crystal, symmetry, system, theory, frequency ω at which the normalized cumulative κL of 100 nm grains reaches 50% [cm-1], frequency ω at which the normalized cumulative κL of 100 nm grains reaches 90% [cm-1]
Cu₂ZnSiTeSe₃, "Cm, No. 8", at a temperature of 600 K, r2SCAN, 40, 86
O'3-sodium manganese dioxide, -, at a temperature of 600 K, r²SCAN+U, 178, 482
CaFe₃O(PO₄)₃, "P2₁/m, No. 11", at a temperature of 600 K, r²SCAN+U, 73, 297
NiPtF6, R-3, at 600 K, r²SCAN+U, 68, 185
AlSiSe, "R3̄m, No. 166", at a temperature of 600 K, r²SCAN+rVV10, 97, 169
ordered BeTe₀.₅Se₀.₅, "I4̄2d, No. 122", at a temperature of 600 K, r2SCAN, 101, 156
MnScGaS₄, "Pnma, No. 62", at a temperature of 600 K, r2SCAN, 51, 153
LiHo₃Ge₂O₈F₂, "C2/c, No. 15", at a temperature of 300 K, r2SCAN, 53, 195
AgMg3(CO3)4, C2, at 600 K, r2SCAN, 76, 256
BiCdO₃, "R3, No. 146", at a temperature of 300 K, r2SCAN, 47, 144
PtInF₆, "P1̄, No. 2", at a temperature of 300 K, r2SCAN, 56, 132
barium antimonate, "P3̄1m, No. 162", at a temperature of 600 K, r2SCAN, 86, 297
Sr₂ZnSbP, "Cmc2₁, No. 36", at a temperature of 300 K, r²SCAN+rVV10, 54, 123
stibiocolumbite (NbSbO₄), -, at a temperature of 600 K, r2SCAN, 69, 417
LiTaO2, P63/mmc, at 300 K, r2SCAN, 166, 239
Ba₃Al₂F₁₂, "Pnnm, No. 58", at a temperature of 300 K, r2SCAN, 43, 310
Y₃MnGaS₇, "P6₃, No. 173", at a temperature of 300 K, r2SCAN, 48, 132
Cu₂FeSn₃S₈, "R3̄m, No. 166", at a temperature of 300 K, r2SCAN, 51, 139
ordered Cd₀.₅Zn₀.₅S, "Cm, No. 8", at a temperature of 300 K, r2SCAN, 52, 121
BaBiO₂Cl, "Cmcm, No. 63", at a temperature of 600 K, r2SCAN, 52, 356
γ-Sr₂GeSe₄, -, at a temperature of 300 K, r²SCAN+rVV10, 43, 144
MgSn2O3, Pnma, at 300 K, r2SCAN, 67, 140
Gd2WO6, P2/c, at 600 K, r2SCAN, 58, 244
lithium iron hydroxyphosphate, "P1̄, No. 2", at a temperature of 600 K, r²SCAN+U, 89, 203